Calculated properties

- Si$_4$SnGe$_3$ in Pm$\bar{3}$m, No. 221: GFN1-xTB (tight binding) (remark: doubtful: the cell and its end members may not have kept one structure) mixing energy relative to SiSn and SiGe in the Fm$\bar{3}$m structure -68.89 meV atom⁻¹